Simulation summary

Within r2SCAN+rVV10 on rescaled rev-vdW-DF2 geometries, Mo in place of one Si atom 1.9 Å below the Si-terminated PtSi(011) surface (axes b < a < c) (remark: the same calculation in rev-vdW-DF2 missed its lab check on pure metals) is found to have a substitution energy (Mo taken from solid Mo, Si returned to solid Si) of 2.70 eV and a segregation energy (from the like site 5.1 Å deep, negative if this site is favored) of -0.63 eV.
C-doped stepped Ir(211) (one dopant atom on the Ir site 0.7 Å below the surface) (C does not stay on-site when relaxed) was studied in rev-vdW-DF2 (remark: this method missed its lab check on pure metals; metastable, as a structure with a displaced host atom lies over 1 eV lower), where its substitution energy (C taken from gaseous CH4 minus 2 H2, Ir returned to solid Ir) equals 3.36 eV and its segregation energy (from the like site 4.6 Å deep, negative if this site is favored) equals -0.94 eV.
Within DFT (r2SCAN), Ru at an Ta site in a-TaN (sample mean, one value per site) (remark: not checked against measurements; a learned potential made the glass) is found to have a substitution energy (against bulk Ru and bulk Ta) of 2.38 eV.
the Ru_Nb defect 4.6 Å below the Nb(110) surface was studied in BEEF-vdW on rescaled rev-vdW-DF2 geometries (remark: the same calculation in rev-vdW-DF2 missed its lab check on pure metals), where its substitution energy (Ru taken from solid Ru, Nb returned to solid Nb) equals -1.07 eV.
Within rev-vdW-DF2, the Ti_Ta defect 4.6 Å below the Ta(110) surface (remark: this method missed its lab check on pure metals) is found to have a substitution energy (Ti taken from solid Ti, Ta returned to solid Ta) of 0.15 eV.
Within rev-vdW-DF2, Sn in place of one Co atom 4.1 Å below the Al/Co-terminated CoAl(110) surface (remark: this method missed its lab check on pure metals) is found to have a substitution energy (Sn taken from solid α-Sn, Co returned to ferromagnetic solid Co) of 3.98 eV.
Within RPBE on rescaled rev-vdW-DF2 geometries, O in place of one Ti atom 3.8 Å below the Si/Ti-terminated Ti5Si3(0001) surface (O relaxes off the site) (remark: the same calculation in rev-vdW-DF2 missed its lab check on pure metals) is found to have a substitution energy (O taken from gaseous H2O minus H2, Ti returned to solid Ti) of 3.00 eV.
the Zn_Ru defect 4.2 Å below the Ru(0001) surface was studied in RPBE on rescaled rev-vdW-DF2 geometries (remark: the same calculation in rev-vdW-DF2 missed its lab check on pure metals), where its substitution energy (Zn taken from solid Zn, Ru returned to solid Ru) equals 0.44 eV.
one Ag atom filling a single Ni vacancy 2.1 Å beneath the Al/Ni-terminated (110) facet of NiAl was studied in rev-vdW-DF2 (remark: this method missed its lab check on pure metals), where its substitution energy (Ag taken from solid Ag, Ni returned to ferromagnetic solid Ni) equals 1.51 eV and its segregation energy (from the like site 4.2 Å deep, negative if this site is favored) equals -0.20 eV.
Within rev-vdW-DF2, substitutional S (Ru site, 0.2 Å deep) in Ru/Si-terminated RuSi(110) (CsCl prototype) (S does not stay on-site when relaxed) (remark: this method missed its lab check on pure metals) is found to have a substitution energy (S taken from gaseous H2S minus H2, Ru returned to solid Ru) of 0.15 eV and a segregation energy (from the like site 4.2 Å deep, negative if this site is favored) of -3.76 eV.
Within RPBE on rescaled rev-vdW-DF2 geometries, one P atom filling a single Ir vacancy 2.3 Å beneath the Al/Ir-terminated (110) facet of IrAl (P does not stay on-site when relaxed) (remark: the same calculation in rev-vdW-DF2 missed its lab check on pure metals) is found to have a substitution energy (P taken from gaseous PH3 minus 3/2 H2, Ir returned to solid Ir) of 2.41 eV and a segregation energy (from the like site 4.4 Å deep, negative if this site is favored) of -0.91 eV.
the Si_Mo defect 2.5 Å below the Mo(111) surface was studied in RPBE on rescaled rev-vdW-DF2 geometries (remark: the same calculation in rev-vdW-DF2 missed its lab check on pure metals; run without spin, though it may be magnetic), where its substitution energy (Si taken from solid Si, Mo returned to solid Mo) equals -0.05 eV and its segregation energy (from the like site 5.2 Å deep, negative if this site is favored) equals 0.03 eV.
Ru_Si in Mo3Si(110) (Si-terminated, top-plane site) was studied in r2SCAN+rVV10 on rescaled rev-vdW-DF2 geometries (remark: the same calculation in rev-vdW-DF2 missed its lab check on pure metals), where its substitution energy (Ru taken from solid Ru, Si returned to solid Si) equals 2.56 eV and its segregation energy (from the like site 3.2 Å deep, negative if this site is favored) equals 0.64 eV.
the Ga_Cu defect 3.7 Å below the Cu(110) surface was studied in rev-vdW-DF2 (remark: this method missed its lab check on pure metals), where its substitution energy (Ga taken from gaseous GaH3 minus 3/2 H2, Cu returned to solid Cu) equals -1.83 eV.
Within BEEF-vdW on rescaled rev-vdW-DF2 geometries, one sulfur atom incorporated on the aluminum sublattice of RhAl at 4.3 Å below the Al/Rh-terminated (110) face (remark: the same calculation in rev-vdW-DF2 missed its lab check on pure metals) is found to have a substitution energy (S taken from gaseous H2S minus H2, Al returned to solid Al) of 3.93 eV.
Within r2SCAN+rVV10 on rescaled rev-vdW-DF2 geometries, Si-terminated NbSi2(10-12) with one Nb atom 3.3 Å below the surface replaced by C (C does not stay on-site when relaxed) (remark: the same calculation in rev-vdW-DF2 missed its lab check on pure metals; a host atom moved far off its site) is found to have a substitution energy (C taken from gaseous CH4 minus 2 H2, Nb returned to solid Nb) of 6.02 eV and a segregation energy (from the like site 4.1 Å deep, negative if this site is favored) of -1.40 eV.